DFT results

r2SCAN+rVV10 gives the AbA-CaC-AbA polytype of 3-layer WS2 (stacking order: bottom → top, anions: uppercase) an interlayer spacing between layers 1 and 2 from the bottom (nearest atomic planes) of 3.131 Å and an interlayer spacing between layers 2 and 3 from the bottom (nearest atomic planes) of 3.131 Å.
r2SCAN+rVV10 predicts that monolayer WSe2 on bilayer MoSe2 in the AbA BaB AbA stacking configuration (stacking written from the bottom layer up, anion sites capitalized, lattice mismatch fully accommodated by strain) (remark: not checked against measurements) has an interlayer spacing between layers 1 and 2 from the bottom (nearest atomic planes) of 3.252 Å and an interlayer spacing between layers 2 and 3 from the bottom (nearest atomic planes) of 3.258 Å.
r2SCAN+rVV10 predicts that a 5-layer stack of MoS2 in AbA BcB CaC BcB CbC stacking (stacking order: bottom → top, anions: uppercase) has an interlayer spacing between layers 1 and 2 from the bottom (nearest atomic planes) of 3.100 Å, an interlayer spacing between layers 2 and 3 from the bottom (nearest atomic planes) of 3.091 Å, an interlayer spacing between layers 3 and 4 from the bottom (nearest atomic planes) of 3.091 Å and an interlayer spacing between layers 4 and 5 from the bottom (nearest atomic planes) of 3.119 Å.
rev-vdW-DF2 predicts that a 3-layer stack of GaSe in AbbA BccB CbbC stacking (stacking order: bottom → top, anions: uppercase) (remark: not checked against measurements) has an interlayer spacing between layers 1 and 2 from the bottom (nearest atomic planes) of 3.210 Å and an interlayer spacing between layers 2 and 3 from the bottom (nearest atomic planes) of 3.251 Å.
LDA predicts that a 3-layer stack of WSi2N4 in AbBcBbA BaAcAaB AbBcBbA stacking (stacking order: bottom → top, anions: uppercase) (remark: not checked against measurements) has an interlayer spacing between layers 1 and 2 from the bottom (nearest atomic planes) of 2.850 Å and an interlayer spacing between layers 2 and 3 from the bottom (nearest atomic planes) of 2.850 Å.
rev-vdW-DF2 predicts that a 5-layer stack of BN in Ab Bc Ca Ab Ba stacking (stacking order: bottom → top, anions: uppercase) (remark: not checked against measurements) has an interlayer spacing between layers 1 and 2 from the bottom (nearest atomic planes) of 3.272 Å, an interlayer spacing between layers 2 and 3 from the bottom (nearest atomic planes) of 3.261 Å, an interlayer spacing between layers 3 and 4 from the bottom (nearest atomic planes) of 3.262 Å and an interlayer spacing between layers 4 and 5 from the bottom (nearest atomic planes) of 3.289 Å.
optB86b-vdW predicts that a stack of α-In2Se3-type Ga2Se3 (fourfold side down), α-In2Se3-type Ga2Se3 (fourfold side up) and α-In2Se3-type Ga2Se3 (fourfold side down) (bottom to top) in AbBcA BcAaB AbBcA stacking (sites lettered from the bottom, anions in capitals) (remark: not checked against measurements) has an interlayer spacing between layers 1 and 2 from the bottom (nearest atomic planes) of 3.035 Å and an interlayer spacing between layers 2 and 3 from the bottom (nearest atomic planes) of 3.248 Å.
LDA predicts that a 4-layer stack of H-MoTe2 in AbA CaC AbA BcB stacking (stacking order: bottom → top, anions: uppercase) (remark: not checked against measurements) has an interlayer spacing between layers 1 and 2 from the bottom (nearest atomic planes) of 3.336 Å, an interlayer spacing between layers 2 and 3 from the bottom (nearest atomic planes) of 3.343 Å and an interlayer spacing between layers 3 and 4 from the bottom (nearest atomic planes) of 3.333 Å.
optB86b-vdW predicts that monolayer WS2 on bilayer MoS2 in the AbA BaB AbA stacking configuration (stacking written from the bottom layer up, anion sites capitalized, lattice mismatch fully accommodated by strain) (remark: not checked against measurements) has an interlayer spacing between layers 1 and 2 from the bottom (nearest atomic planes) of 3.057 Å and an interlayer spacing between layers 2 and 3 from the bottom (nearest atomic planes) of 3.062 Å.
r2SCAN+rVV10 gives 3-layer WSe2 with AbA BcB AbA stacking (stacking order: bottom → top, anions: uppercase) an interlayer spacing between layers 1 and 2 from the bottom (nearest atomic planes) of 3.281 Å and an interlayer spacing between layers 2 and 3 from the bottom (nearest atomic planes) of 3.281 Å.
r2SCAN+rVV10 predicts that 4L-MoSe2 with the stacking sequence AbA-CaC-AbA-BaB (stacking order: bottom → top, anions: uppercase) has an interlayer spacing between layers 1 and 2 from the bottom (nearest atomic planes) of 3.256 Å, an interlayer spacing between layers 2 and 3 from the bottom (nearest atomic planes) of 3.248 Å and an interlayer spacing between layers 3 and 4 from the bottom (nearest atomic planes) of 3.256 Å.
optB86b-vdW predicts that a 4-layer stack of InSe in AbbA BccB AbbA BccB stacking (sites lettered from the bottom, anions in capitals) (remark: not checked against measurements) has an interlayer spacing between layers 1 and 2 from the bottom (nearest atomic planes) of 3.012 Å, an interlayer spacing between layers 2 and 3 from the bottom (nearest atomic planes) of 3.009 Å and an interlayer spacing between layers 3 and 4 from the bottom (nearest atomic planes) of 3.013 Å.